Computed values

Compound	Symmetry	Case	Method	Remark	Result
tetragonal Cr3PdN	P-4m2	dilute Cu dopant	r²SCAN	it replaces Pd	solution enthalpy at the solid solubility limit 0.51 eV; volume change ΔV -1.5 Å³ per solute atom
413 MAX phase AlTi4N3	-	dilute Co dopant	r²SCAN	it replaces Al	solution enthalpy at the solid solubility limit 1.50 eV; volume change ΔV -1.7 Å³ per solute atom; solute magnetic moment 2.0 Bohr magnetons
hexagonal Mn3Sn	-	dilute W dopant	r²SCAN	it replaces Mn	solution enthalpy at the solid solubility limit 0.85 eV; volume change ΔV 0.2 Å³ per solute atom; solute magnetic moment 0.5 Bohr magnetons
In4Sb3As	P-43m	dilute Cu solute	r²SCAN+rVV10	it replaces In	solution enthalpy at the solid solubility limit 1.12 eV; volume change ΔV -24.3 Å³ per solute atom
ThCr2Si2-type SrCo2Si2	I4/mmm	dilute Ga dopant	r²SCAN	it replaces Si	solution enthalpy at the solid solubility limit 0.40 eV; volume change ΔV 3.9 Å³ per solute atom
Zr4Fe2N	Fd-3m	dilute O solute on N's site	r²SCAN	-	solution enthalpy at the solid solubility limit -0.05 eV; volume change ΔV -0.1 Å³ per solute atom
C49 zirconium disilicide	-	dilute W dopant	r²SCAN	it replaces Zr	solution enthalpy at the solid solubility limit 1.88 eV; volume change ΔV -8.3 Å³ per solute atom
orthorhombic V3GeC	Cmcm	dilute Si dopant	r²SCAN	it replaces Ge	solution enthalpy at the solid solubility limit 0.15 eV; volume change ΔV -2.0 Å³ per solute atom
orthorhombic TiRu3O8	Immm	dilute B-on-O substitution	r²SCAN	-	solution enthalpy at the solid solubility limit 5.55 eV; volume change ΔV 3.4 Å³ per solute atom
rhombohedral Sc8C4N	R-3m	dilute Cu dopant	r²SCAN	it replaces C	solution enthalpy at the solid solubility limit 0.57 eV; volume change ΔV 12.0 Å³ per solute atom
2H-NbSe2	P63/mmc	dilute W solute	r²SCAN+rVV10	it replaces Nb	solution enthalpy at the solid solubility limit 0.22 eV; volume change ΔV -5.4 Å³ per solute atom; solute magnetic moment -0.1 Bohr magnetons
orthorhombic SrPdIn4	Cmcm	dilute V dopant	r²SCAN	it replaces Pd	solution enthalpy at the solid solubility limit 1.09 eV; volume change ΔV 8.0 Å³ per solute atom; solute magnetic moment 2.6 Bohr magnetons
tetragonal Pd8Te	I4/mmm	dilute Rh dopant	r²SCAN	it replaces Te	solution enthalpy at the solid solubility limit 0.27 eV; volume change ΔV -6.7 Å³ per solute atom; solute magnetic moment 1.3 Bohr magnetons
G-phase Zr6Co16Si7	-	dilute B-on-Si substitution	r²SCAN	-	solution enthalpy at the solid solubility limit 1.27 eV; volume change ΔV -6.0 Å³ per solute atom
rhombohedral molybdenum diboride	-	dilute Bi dopant	r²SCAN	it replaces Mo	solution enthalpy at the solid solubility limit 6.79 eV; volume change ΔV 12.1 Å³ per solute atom
TaSiAs	P4/nmm	dilute Cu solute	r²SCAN	it replaces Si	solution enthalpy at the solid solubility limit 0.27 eV; volume change ΔV -1.6 Å³ per solute atom
tetragonal Fe7Al	I4/mmm	dilute Cu dopant	r²SCAN	it replaces Fe	solution enthalpy at the solid solubility limit 0.47 eV; volume change ΔV 0.1 Å³ per solute atom
orthorhombic NiPd2Te2	Ibam	dilute Se dopant	r²SCAN	it replaces Te	solution enthalpy at the solid solubility limit 0.37 eV; volume change ΔV -4.8 Å³ per solute atom
tetragonal titanium trialuminide	I4/mmm	dilute W dopant	r²SCAN	it replaces Ti	solution enthalpy at the solid solubility limit -0.10 eV; volume change ΔV -4.6 Å³ per solute atom
hexagonal pentaniobium trisilicide	P63/mcm	dilute Sb dopant	r²SCAN	it replaces Si	solution enthalpy at the solid solubility limit 0.84 eV; volume change ΔV 8.8 Å³ per solute atom
orthorhombic palladium diselenide	-	dilute Ca dopant	r²SCAN+rVV10	it replaces Pd	solution enthalpy at the solid solubility limit 1.48 eV; volume change ΔV 9.5 Å³ per solute atom
rock-salt hafnium mononitride	Fm-3m	dilute O-on-N substitution	r²SCAN	-	solution enthalpy at the solid solubility limit 1.24 eV; volume change ΔV 0.7 Å³ per solute atom
cubic Fe2CoGe	F-43m	dilute Ga dopant	r²SCAN	it replaces Ge	solution enthalpy at the solid solubility limit 0.24 eV; volume change ΔV 1.0 Å³ per solute atom
cubic tantalum monocarbide	-	dilute Ti-on-Ta substitution	r²SCAN	-	solution enthalpy at the solid solubility limit -0.04 eV; volume change ΔV -1.3 Å³ per solute atom
orthorhombic TiCoAs	Pnma	dilute Al dopant	r²SCAN	it replaces As	solution enthalpy at the solid solubility limit 1.28 eV; volume change ΔV 2.1 Å³ per solute atom
Ni3B	Pnma	dilute Si solute	r²SCAN	it replaces B	solution enthalpy at the solid solubility limit 0.78 eV; volume change ΔV 7.7 Å³ per solute atom
NiSi2	Fm-3m	dilute La solute	r²SCAN	it replaces Si	solution enthalpy at the solid solubility limit 5.21 eV; volume change ΔV 26.3 Å³ per solute atom
hexagonal SmRhSn	P-62m	dilute Cu dopant	r²SCAN	it replaces Rh	solution enthalpy at the solid solubility limit 0.10 eV; volume change ΔV 0.5 Å³ per solute atom
cubic CaAu3Ga	Pa-3	dilute Ge dopant	r²SCAN	it replaces Ga	solution enthalpy at the solid solubility limit 0.08 eV; volume change ΔV -0.5 Å³ per solute atom
η-AuSn4	Ccce	dilute Mg dopant	r²SCAN	it replaces Sn	solution enthalpy at the solid solubility limit 0.45 eV; volume change ΔV -6.0 Å³ per solute atom
tetragonal Ru4Al3B2	P4/mmm	dilute Cu dopant	r²SCAN	it replaces Al	solution enthalpy at the solid solubility limit 0.31 eV; volume change ΔV -1.0 Å³ per solute atom
hexagonal Ta5N6	P63/mcm	dilute Rh dopant	r²SCAN	it replaces Ta	solution enthalpy at the solid solubility limit 1.44 eV; volume change ΔV 1.9 Å³ per solute atom; solute magnetic moment 1.2 Bohr magnetons